The neutral point defect V<sub>Hf</sub> (site 2 of 3) in Hf<sub>3</sub>WAl<sub>2</sub>C<sub>2</sub> (space group P3m1) (pure-element reservoirs, 32-atom supercell) was studied in GGA-PBEsol, where its formation energy equals 5.9 eV.
Within GGA-PBEsol, the (11-20) surface of CuInO2 (space group R3m) (3.4 Å film) is found to have an electron affinity of 4.3 eV.